compound; system; functional; remark; bond distance R(O–Zr) [Å]; length of the O-Zr bond to the adsorbed species [Å]
hydroxylated (1̄11) surface of monoclinic ZrO₂ with 4.5 bridging OH groups per nm²; "surface O atom (bonded to Zr, and to Zr of the adsorbate; 0.6 Å above the adsorbate-free surface's top heavy atom) beside the adsorbed product of the step (O)2Zr(NEtMe)2* + H2O → (O)2Zr(NEtMe)(OH)* + HNEtMe (earlier: Zr(NEtMe)4 binds at O-H and loses NEtMe as HNEtMe, then the grafted group loses NEtMe as HNEtMe to another O-H), coverage = 0.75/nm2"; r2SCAN+rVV10; the product may have lower forms; 2.05; 1.90